Computed values

scandium oxysulphide [P-3m1]
functional: PBEsol
conduction-band effective mass: 0.78 m_0

Y2Cu2In [Immm]
functional: optB86b-vdW
remark: doubtful: it includes the strain energy of another functional's geometry
ΔHf: -0.4 eV atom⁻¹

Zn3InAlS6 [R3m]
functional: HSE06+D3(BJ)
theoretical Eg^dir: 0.857 eV
harmonic mean of the directional hole effective masses: 0.452 m_0

Rb2Li4PSb [Pmm2], constrained to the Cs2Li4PSb lattice
functional: GW (G₀W₀@r2SCAN)
theoretical band-gap energy: 1.4 eV

Al4SbN3 [P21]
functional: MS1
volume per atom: 14 Å3/atom

CGe2Pb5 [I-42m]
functional: PBEsol
density of states within about 0.4 eV of the Fermi energy: 0.280 states/eV per atom
highest Γ-point phonon frequency of the simulation cell: 446.3 cm^-1

CdSnAs2 [P-4m2], -1.2% biaxial strain in the (001) plane
functional: PBEsol
lowest zone-center optical phonon frequency (negative if imaginary): 41.29 cm^-1
κl,avg (300 K): 7.776 W/(m·K)
κph(300 K) perpendicular to the c axis: 8.124 W/(m·K)
c-axis lattice thermal conductivity at 300 K: 7.082 W/(m·K)
mean phonon thermal conductivity κph at 300 K, excluding phonon-isotope scattering: 7.952 W/(m·K)
experiment: unstrained CdSnAs2 (I-42d): thermal conductivity = 4 W/(m K) (298 K); unstrained CdSnAs2 (chalcopyrite, I-42d): thermal conductivity = 4 W/(m K) (300 K)

VNiPt2 [P4/mmm]
functional: rev-vdW-DF2+SOC
theoretical band-gap energy: 0.0 eV

BaSiF6 [Fm-3m], +1.5% biaxial strain in the (001) plane
functional: r2SCAN+D3(BJ)
mean high-frequency relative permittivity: 1.735
orientationally averaged refractive index in the long-wavelength limit: 1.317
ne − no: 0.003

Ga2Al2N3As [Cmm2]
functional: r2SCAN
remark: doubtful: the gap is so narrow that the bands may be crossed or inverted
theoretical band-gap energy: 0.0 eV

Sr2RuAlO6 [Fm-3m], (001) in-plane biaxial strain of +1%
functional: HSE12s
remark: not the ground state
volume per atom: 11 Å3/atom

half-Heusler TiCoSb [F-43m], -3% uniaxial strain along [110], other dimensions held
functional: r2SCAN
theoretical band-gap energy: 1.1 eV